DFT results

Within PBE0-D3(BJ)//ωB97X-D3(BJ), gaseous MgCl(OH) (name: chloro(hydroxo)magnesium) (remark: not checked against measurements) is found to have a vertical IE of 10.64 eV, an AIE of 10.49 eV, an EA_vert of 0.30 eV, an adiabatic electron affinity of 0.79 eV and a VDE of the anion of 1.44 eV.
Within r2SCAN-D4//ωB97X-D3(BJ), gaseous Rh(CO)3 (name: tricarbonylrhodium) (remark: not checked against measurements) is found to have a vertical IE of 8.07 eV, an AIE of 7.72 eV, an EA_vert of 1.81 eV, an adiabatic electron affinity of 2.52 eV and a VDE of the anion of 3.18 eV.
Within CCSD(T)//ωB97X-D3(BJ), gaseous MgMeCl (name: chloro(methyl)magnesium) (remark: not checked against measurements) is found to have a vertical IE of 9.98 eV, an AIE of 9.25 eV, an adiabatic electron affinity of 0.49 eV and a VDE of the anion of 1.09 eV.
gaseous NbMe3 (name: trimethylniobium) was studied in r2SCAN-D4//ωB97X-D3(BJ) (remark: not checked against measurements), where its vertical IE equals 6.85 eV, its AIE equals 6.28 eV, its EA_vert equals 0.43 eV, its adiabatic electron affinity equals 0.74 eV and its VDE of the anion equals 0.97 eV.
gaseous CaBr2 (name: calcium dibromide) was studied in B2GP-PLYP-D3(BJ)//ωB97X-D3(BJ) (remark: not checked against measurements), where its vertical IE equals 9.92 eV, its AIE equals 9.16 eV, its EA_vert equals 0.93 eV, its adiabatic electron affinity equals 1.17 eV and its VDE of the anion equals 1.41 eV.
Within B2GP-PLYP-D3(BJ)//ωB97X-D3(BJ), gaseous InCl2(Me-amd) (name: dichloro(N,N'-dimethylacetamidinato)indium) (remark: not checked against measurements) is found to have a vertical IE of 8.57 eV, an AIE of 8.19 eV, an adiabatic electron affinity of 1.05 eV and a VDE of the anion of 2.49 eV.
Within B2GP-PLYP-D3(BJ)//ωB97X-D3(BJ), gaseous MoF(OH) (name: fluoro(hydroxo)molybdenum) (remark: not checked against measurements) is found to have a vertical IE of 8.30 eV and an AIE of 7.80 eV.
gaseous PbH4 (name: lead tetrahydride) was studied in CCSD(T)//ωB97X-D3(BJ) (remark: not checked against measurements), where its vertical IE equals 11.06 eV and its adiabatic ionisation potential (AIP) for forming the cation as weakly bound fragments equals 8.32 eV.
gaseous MoF5(NHtBu) (name: (tert-butylamido)pentafluoromolybdenum) was studied in PBE0-D3(BJ)//ωB97X-D3(BJ) (remark: not checked against measurements), where its vertical IE equals 10.33 eV, its EA_vert equals 2.78 eV, its adiabatic electron affinity equals 3.42 eV and its VDE of the anion equals 3.81 eV.
gaseous In(O2CH)2 (name: bis(formato)indium) was studied in r2SCAN-D4//ωB97X-D3(BJ) (remark: not checked against measurements), where its vertical IE equals 8.55 eV, its AIE equals 7.57 eV, its EA_vert equals 1.94 eV, its adiabatic electron affinity equals 2.72 eV and its VDE of the anion equals 3.31 eV.
Within ωB97M-V//ωB97X-D3(BJ), gaseous SnMe3(OiPr) (name: isopropoxotrimethyltin) (remark: not checked against measurements) is found to have a vertical IE of 8.95 eV and an AIE of 8.39 eV.
gaseous Zr(SiH3)Cl3 (name: trichloro(silyl)zirconium) was studied in B2GP-PLYP-D3(BJ)//ωB97X-D3(BJ) (remark: not checked against measurements), where its vertical IE equals 9.51 eV, its AIE equals 8.87 eV, its EA_vert equals 1.26 eV, its adiabatic electron affinity equals 1.70 eV and its VDE of the anion equals 2.09 eV.